Simulation summary

As measured, InGaO3 (β-Ga2O3 type, C2/m) has a band gap of 3.3 eV (approximate).
Task: estimate the HSE06 result for InGaO3 in R3c.
Answer: calculated band gap 3.43 eV

Q: What does r2SCAN give for Co$_2$ScB$_2$ in I4/mmm?
A: The shear modulus is 139 GPa and the Young's modulus is 334 GPa.

Q: What does PBEsol give for a Ni$_2$ZrY(110) slab in Amm2 (spin polarization neglected)?
A: The work function is 3.08 eV.

Task: estimate the PBEsol result for PbPtY in P$\bar{6}$2m.
Answer: volume 22.1 Å³/atom

Q: What does NEVPT2 give for wurtzite ZnTe?
A: The energy of Co²⁺'s ⁴T1(F) band is 0.7 eV and the energy of Co²⁺'s ⁴T1(P) band is 2.27 eV.

Task: estimate the r2SCAN+rVV10 result for a Be$_2$CaSrO$_4$(110) slab in I$\bar{4}$.
Answer: surface energy 0.65 J/m2

Task: estimate the r2SCAN result for Ni$_9$Sb$_8$ in P$\bar{6}$m2.
Answer: shear modulus 58 GPa and Young's modulus 150 GPa

Task: estimate the r2SCAN result for La3Tl2 in P4/mbm.
Answer: energy of formation -0.46 eV/atom

Task: estimate the r2SCAN result for TiCs$_2$GeO$_5$ in R3.
Answer: density 3.77 g/cm³, energy above competing phases 23 meV/atom and cohesive energy 5.07 eV/atom

Q: What does r2SCAN give for the (10-12) surface of Mn2CoAs3 in P63/mmc?
A: The surface energy is 1.07 J/m2.

Q: What does r2SCAN+rVV10 give for Cu$_2$Ba$_3$Ge$_2$O$_3$ in I4/mmm?
A: The volume is 18.9 Å³/atom.

Task: estimate the r2SCAN result for NaSc8TaW3C9F6 in Cm.
Answer: density 6.28 g/cm³, energy above competing phases 2 meV/atom and cohesive energy 6.64 eV/atom

Q: What does r2SCAN give for a Ni$_{12}$Co$_{17}$(211) slab in I$\bar{4}$3m?
A: The surface energy is 2.38 J/m2.

Task: estimate the r2SCAN result for Heusler Co$_2$MnTi.
Answer: spin polarisation of the current, negative for the minority spin 94 %, lowest plasma frequency of any direction 3.72 eV, highest plasma frequency of any direction 3.72 eV, resistivity times mean free path 16.4 10⁻¹⁶ Ω m², resistivity times mean free path, along the best axis 16.4 10⁻¹⁶ Ω m² and resistivity times mean free path, along the worst axis 16.4 10⁻¹⁶ Ω m²

Q: What does r2SCAN+rVV10 give for a W$_2$ThLa$_5$O$_{13}$Cl$_5$(1$\bar{1}$0) slab in P$\bar{1}$?
A: The surface energy is 0.77 J/m2.

Q: What does r2SCAN give for AlPt$_6$Co$_3$Nb$_{20}$ in Pm?
A: The bulk modulus is 207 GPa.